First-principles data

With GGA-PBEsol, we obtain for the AuCuSi2Y2(11-20) surface (P-6m2) (4.2-Å-thick slab) a conduction band minimum below the vacuum level of 3.86 eV.
With SOGGA, we obtain for the CdGe2O5(100) surface (P-1) (9.7-Å-thick slab) a conduction band minimum below the vacuum level of 5.00 eV.
Calculations on the AlBiO6Sr2(100) surface (I4/m) (11.1-Å-thick slab) with r²SCAN yield a conduction band minimum below the vacuum level of 5.54 eV.
With HISS, we obtain for the FeO4S(100) surface (Pmn2_1) (8.9-Å-thick slab) (remark: not the ground state) a conduction band minimum below the vacuum level of 2.57 eV.
With r2SCAN+rVV10, we obtain for a (100)-oriented film of Pb2S3Sn (roughly 8 Å in thickness, corresponding to a {110} face of the cubic parent) a conduction band minimum below the vacuum level of 3.31 eV.
Calculations on the F2HNa(001) surface (Pnnm) (6.9-Å-thick slab) with BLYP yield a conduction band minimum below the vacuum level of 1.56 eV.
Calculations on the Al2As3Ga(100) surface (Pmn2_1) (4.0-Å-thick slab) with TASK yield a conduction band minimum below the vacuum level of 3.05 eV.
With GGA-PBEsol, we obtain for the Ge2SiSn(110) surface (Imm2) (11.8 Å slab, dangling bonds saturated with H) a conduction band minimum below the vacuum level of 3.58 eV.
With rMS-RPBEl, we obtain for the BrIPb(100) surface (Pnma) (8.7-Å-thick slab) a conduction band minimum below the vacuum level of 2.91 eV.
Calculations on the Ag2GeHgSe4(100) surface (I-42m) (14.7-Å-thick slab) with HISS+SOC yield a conduction band minimum below the vacuum level of 5.32 eV.
Calculations on the BiLuO6Sr2(010) surface (P2_1/c) (8.9-Å-thick slab) with GGA-PBEsol yield a conduction band minimum below the vacuum level of 4.83 eV.
With GGA-PBEsol, we obtain for the BaGeP2(110) surface (I-42d) (15.2-Å-thick slab) a conduction band minimum below the vacuum level of 3.11 eV.
Calculations on the CrInO3(001) surface (Pnma) (10.3-Å-thick slab) with LDA+U (remark: not the ground state) yield a conduction band minimum below the vacuum level of 4.68 eV.
With GGA-PBEsol, we obtain for the (10-10) surface of Ga2AlAs3 (P31m) (6.0 Å film) a conduction band minimum below the vacuum level of 4.56 eV.
Calculations on a two-dimensional crystal of In8S2Se3Te3 with GAM yield a conduction band minimum below the vacuum level of 4.12 eV.
With HSE, we obtain for the scheelite-type BaMoO4(001) surface (12.6-Å-thick slab) a conduction band minimum below the vacuum level of 2.37 eV.
Calculations on the AsCdSbSn(010) surface (Cc) (17.9-Å-thick slab) with HLE16 yield a conduction band minimum below the vacuum level of 5.37 eV.
Calculations on the F6SbTl(100) surface (C2/m) (15.3-Å-thick slab) with TASK yield a conduction band minimum below the vacuum level of 3.45 eV.
Calculations on the GeMoO4(110) surface (I4_1md) (4.5-Å-thick slab) with LDA yield a conduction band minimum below the vacuum level of 4.85 eV.
Calculations on the As2HgK2Na2(11-20) surface (R-3m) (8.0-Å-thick slab) with r²SCAN yield a conduction band minimum below the vacuum level of 2.43 eV.
Calculations on a two-dimensional crystal of HfS8TiZr2 with r²SCAN yield a conduction band minimum below the vacuum level of 5.61 eV.
Calculations on the Cs3F6Ir(010) surface (C2/m) (6.4-Å-thick slab) with r²SCAN yield a conduction band minimum below the vacuum level of 0.86 eV.
With optB88-vdW, we obtain for the (100) surface of GaAlSb2 (Pca21) (15.0 Å film) a conduction band minimum below the vacuum level of 4.28 eV.
Calculations on the GaO4V(001) surface (C2/m) (18.6-Å-thick slab) with r2SCAN+D3(BJ)-ATM yield a conduction band minimum below the vacuum level of 4.83 eV.